Simulation summary

formula  case  method  remark  result
monoclinic HfO2(001)/amorphous SiO2 stack  Si atom (bonded to 4 O at 1.60 to 1.65 Å; 3.5 Å from the defect's centre; 4.3 Å into the amorphous SiO2 from the other interface) at interstitial H (charge +1; 6.7 Å into the amorphous SiO2 from the interface) in a stack  r2SCAN ΔSCF on HSE06 geometries  atoms' shifts narrowly missed their lab check; one small model of the interface; the frozen core made Si's shifts 12% too large in test molecules  Si 2p XPS peak shift toward higher binding energy from the average position inside the amorphous SiO2 before the defect is introduced 0.78 eV
SiO2 on (001) silicon (model 4)  Si atom (bonded to 1 F at 1.57 Å and 3 O at 1.61 to 1.62 Å; bonded to the added F; 3.4 Å into the amorphous SiO2 from the interface) at a Si dangling bond (backed by three O) with added F (charge 0; 2.6 Å into the amorphous SiO2 from the interface) in a stack  PBEsol ΔSCF on HSE06 geometries  atoms' shifts narrowly missed their lab check; one small model of the interface; the frozen core made Si's shifts 12% too large in test molecules; includes this model's interface dipole  Si 2p core-level shift relative to the mean binding energy inside defect-free Si 3.84 eV; initial-state (IS) core-level shift ΔEIS of Si 2p, with the mean binding energy inside the defect-free silicon taken as zero 1.43 eV; final-state contribution to the Si 2p core-level shift relative to the mean line inside defect-free Si 2.41 eV
nitrided SiO2 on the polar faces of 4H-SiC  Si atom (bonded to 2 O at 1.62 to 1.63 Å and 2 N at 1.67 to 1.92 Å; 2.5 Å from the defect's centre; 1.7 Å into the amorphous SiO2 from the interface at the Si face (0001) of 4H-SiC) at an O vacancy (charge +2; 3.9 Å into the amorphous SiO2 from the interface at the Si face (0001) of 4H-SiC) in a stack  PBEsol ΔSCF on HSE06 geometries  atoms' shifts narrowly missed their lab check; one small model of the interface; the frozen core made Si's shifts 12% too large in test molecules; includes this model's interface dipole; not converged with the cell's size  Si 2p core-level shift relative to the mean binding energy inside defect-free 4H-SiC 3.19 eV; initial-state contribution to the Si 2p core-level shift relative to the mean line position inside defect-free 4H-SiC 2.48 eV
Si0.75Ge0.25(001)/SiO2 heterostructure with the Si0.75Ge0.25 epitaxially strained to Si  Si atom (bonded to 3 O at 1.62 to 1.64 Å and 1 Si at 2.46 Å; 1.4 Å from the defect's centre; 3.1 Å into the amorphous SiO2 from the interface) at an O vacancy (charge 0; 1.8 Å into the amorphous SiO2 from the interface) in a stack  r2SCAN ΔSCF on HSE06 geometries  atoms' shifts narrowly missed their lab check; one small model of the interface; the alloy is an ordered stand-in; the frozen core made Si's shifts 12% too large in test molecules; includes this model's interface dipole  Si 2p binding energy shift referenced to the average in the interior of defect-free Si0.75Ge0.25 2.94 eV
Si4O5N2 layer on the (001) surface of silicon  Si atom (bonded to 2 O at 1.63 Å and 2 Si at 2.32 to 2.36 Å; bonded to the added O; 1.1 Å into the Si from the interface) at a regular Si-Si bond with added O (charge 0; 0.9 Å into the Si from the interface) in a stack  PBEsol ΔSCF on HSE06 geometries  atoms' shifts narrowly missed their lab check; one small model of the interface; the frozen core made Si's shifts 12% too large in test molecules  Si 2p core-level shift relative to the mean binding energy inside defect-free Si 1.46 eV; initial-state (IS) core-level shift ΔEIS of Si 2p, with the mean binding energy inside the defect-free silicon taken as zero 0.77 eV; final-state contribution to the Si 2p core-level shift relative to the mean line inside defect-free Si 0.69 eV
layer of SiO2 on top of Si3N4  Si atom (bonded to 1 O at 1.71 Å, 3 N at 1.75 to 1.81 Å and 1 Se at 2.44 Å; bonded to the added Se; 2.0 Å into the amorphous Si3N4 from the interface) at an N dangling bond (backed by two Si) with Se in place of the N (charge -2; 3.7 Å into the amorphous Si3N4 from the interface) in a stack  PBEsol ΔSCF on HSE06 geometries  atoms' shifts narrowly missed their lab check; one small model of the interface; atoms move off their sites; the frozen core made Si's shifts 12% too large in test molecules  EB(Si 2p, with defect) − EB(Si 2p, same atom without defect) -1.79 eV; Si 2p core-level shift in the initial-state approximation, with respect to the same atom in the absence of the defect -1.44 eV; final-state relaxation contribution to the Si 2p BE shift vs. the same atom with no defect -0.35 eV
HfO2/SiO2 on s-Si0.75Ge0.25(001) (pseudomorphic to Si)  Si atom (bonded to 1 H at 1.48 Å and 3 Si at 2.32 to 2.35 Å; bonded to the added H; 4.7 Å into the Si0.75Ge0.25 from the Si0.75Ge0.25/SiO2 interface at the channel's upper face) at N on Si's site with added H (charge 0; 3.2 Å into the Si0.75Ge0.25 from the Si0.75Ge0.25/SiO2 interface at the channel's upper face) in a stack  r2SCAN ΔSCF on HSE06 geometries  atoms' shifts narrowly missed their lab check; one small model of the interface; the alloy is an ordered stand-in; the frozen core made Si's shifts 12% too large in test molecules  EB(Si 2p, with defect) − EB(Si 2p, same atom without defect) -0.31 eV